Calculated properties

LiSbS2 (R-3m) by r2SCAN (remark: without LO-TO splitting) → ω_max(Γ) 286 cm-1
Be2Re2N3 (P-3m1) by r2SCAN → cell volume per atom 9.2 Å3/atom
potassium strontium rhodium hydride KSrRhH6 (F-43m) by DD-r2SCANH with spin-orbit coupling → energy by which the lowest direct gap exceeds the band gap with the DD-r2SCANH functional 0.14 eV
Mo3O6(BO3)2 (Cm) by HSE06 → calculated minimum direct band gap 3.54 eV
glaserite-type K3ScV2O8 by r2SCAN → ρ_calc 3.06 g/cc, decomposition energy (negative if stable) -32 meV atom⁻¹, atomisation energy per atom 5.55 eV per atom
Be4P2Te (I-4m2) by a calculation of effective masses (r2SCAN on HSE06's structure, without spin-orbit coupling) → hole effective mass in the lightest direction 0.27 m_0, maximum eigenvalue of the hole effective-mass tensor 0.31 m_0, VB1–VB2 splitting at the VBM 0.00 eV, minimum energy separation to the next conduction band for states near the CBM 0.27 eV, minimum splitting between the top two valence bands near the VBM 0.00 eV
Pb2HgO2F2 (C2/m) by rev-vdW-DF2 → E_form -1.47 eV per atom
sodium niobium nitride NaNbN2 (Pna2_1) by r2SCAN → ρ_calc 3.85 g/cc, decomposition energy (negative if stable) -146 meV atom⁻¹, atomisation energy per atom 5.27 eV per atom
BePdF4 (I-4) by r2SCAN → cell volume per atom 12.2 Å3/atom
mercury hafnium fluoride HgHfF6 (R-3) by r2SCAN → ρ_calc 6.32 g/cc, decomposition energy (negative if stable) 44 meV atom⁻¹, atomisation energy per atom 4.62 eV per atom
NaLu2Au3 intermetallic (P4/mmm) by r2SCAN → E_form -0.71 eV per atom
Y2GeI2 (R-3m) by r2SCAN+rVV10 → E_form -1.45 eV per atom